hydroxylated wz-ZnO(0001) (5.6 μ-OH nm⁻²), surface Zn atom (bonded to 3 O, and to O of the adsorbate; 1.3 Å below the adsorbate-free surface's top heavy atom; one of 2 alike) beside the adsorbed product of the step OH* + tBuOH → OtBu* + H2O, adsorbate coverage of 0.92 per nm² by r2SCAN+rVV10 (remark: the slab has an unscreened polarization field; the product may have lower forms) => bond length Zn-O 1.95 Å, bond length Zn-O (to the adsorbate) 2.08 Å